Task: estimate the r²SCAN+rVV10 with HSE06 band edges result for Im-3m W(110) on Cmcm InVO4(001) (remark: this method failed a lab check: a barrier's change between two metals on one substrate).
Answer: electron barrier 0.608 eV and hole barrier 4.04 eV

Q: What does r²SCAN with HSE06 band edges give for PtGe2 on an In2AsP(001) substrate (remark: this method failed a lab check: a barrier's change between two contacts on one III–V crystal; this method failed a lab check: a barrier's change between two nitrides or other such compounds on Si or Ge)?
A: The electron barrier is 0.191 eV and the hole barrier is 0.560 eV.

Q: What does r²SCAN+rVV10 with HSE06 band edges give for half-Heusler ZrCoBi(110) covered by cubic HfW2(110) (remark: this method failed a lab check: a barrier's change between two metals on one substrate)?
A: The electron barrier is 0.508 eV and the hole barrier is 0.788 eV.

Q: What does r²SCAN+rVV10 with HSE06 band edges give for cubic BaTe(100) covered by face-centered cubic Pt(100) (remark: this method failed a lab check: a barrier's change between two metals on one substrate)?
A: The electron barrier is 0.514 eV and the hole barrier is 1.53 eV.